Calculations on an O atom (bonded to 1 In and 2 Zn; 3.05 Å from the defect) at an O vacancy holding two H (charge 0; as two H on metals; the missing O was bonded to 1 In, 1 Ga and 2 Zn; nearest metals Zn at 1.9 Å, Ga at 1.9 Å, Zn at 2.2 Å, In at 2.8 Å and Ga at 3.4 Å) in amorphous In-Ga-Zn oxide (In:Ga:Zn = 3:1:2) with LAK on r²SCAN geometries (remark: such values missed their lab check; a learned potential made the glass) yield a ¹⁷O quadrupole coupling C_Q (eQV_zz/h) of 4.04 MHz.

With HSE06 on r²SCAN geometries, we obtain for an O atom (bonded to 3 In; to 4 In without the defect; 3.21 Å from the defect) at an O vacancy holding two H (charge +2; as one H on metal and a hydroxyl; the missing O was bonded to 3 In and 1 Ga; nearest metals Ga at 1.7 Å, In at 2.3 Å, In at 2.6 Å, In at 2.9 Å and In at 3.3 Å) in amorphous In-Ga-Zn oxide (In:Ga:Zn = 3:1:1) (remark: such values missed their lab check; a learned potential made the glass) a ¹⁷O quadrupole coupling C_Q (eQV_zz/h) of -5.85 MHz.